## Ir1 Mn3 Rh2 Sn3 Ti3 (Imm2)
DFT (r2SCAN) results
mean distance from Ir to its 8 nearest neighbours: 2.680 Å

## Zr6Ta3Ir2Rh (Cmmm)
DFT (r2SCAN) results
mean distance from Ir to its 8 nearest neighbours: 2.849 Å

## Al6 Co2 Ir1 Ti3 (Cmmm)
DFT (r2SCAN) results
mean distance from Ir to its 8 nearest neighbours: 2.520 Å

## Co1 Ir1 Mo2 Ru2 Si6 (Fmm2)
DFT (r2SCAN) results
mean distance from Ir to its 8 nearest neighbours: 2.497 Å